DFT results

- Tl₂In₃Cl₂Br₃ (Cm, no. 8): optB88-vdW (remark: doubtful: the cell and its end members may not have kept one structure) formation energy referenced to the C2/m phases of Tl₅Cl₂Br₃ and In₅Cl₂Br₃ 0.205 meV atom⁻¹
- TlIn₄Cl₂Br₃ (C2/m, no. 12): HSE (remark: doubtful: it includes the strain energy of another functional's geometry) formation energy referenced to the C2/m phases of Tl₅Cl₂Br₃ and In₅Cl₂Br₃ -0.724 meV atom⁻¹